Within r²SCAN, Co2NiPd [P4/nmm] (on the lattice of Co2PtPd) is found to have a theoretical electronic band gap of 0.00 eV.
Within LC-ωPBE, S [R-3] (at 1.5 GPa) is found to have a theoretical electronic band gap of 8.47 eV. Experimentally, S (Fddd) at ambient pressure has a band gap of 2.5 eV.
ScInO3 [Pmn21] was studied in HSE06, where its theoretical electronic band gap equals 3.94 eV.
Al2TiO5 [Pnnm] was studied in DD-PBE0, where its theoretical electronic band gap equals 6.79 eV.
Ru2ScTi2V2Zr [P-4m2] was studied in HSEsol, where its theoretical electronic band gap equals 0.00 eV.
Within r2SCAN-L, C2Hf3Mo2N3 [R3m] (at 5 GPa) is found to have a theoretical electronic band gap of 0.00 eV.
thortveitite-type Ge2In2O7 (+4.5% shear strain between [001] and [010]) was studied in Hartree-Fock, where its theoretical electronic band gap equals 12.63 eV. Experimentally, unstrained Ge2In2O7 (C2/m) has a band gap of 4.43 eV.
Ni2SeTeY7 [Imm2] (-0.5% uniaxial strain along [001]) was studied in r²SCAN, where its theoretical electronic band gap equals 0.00 eV.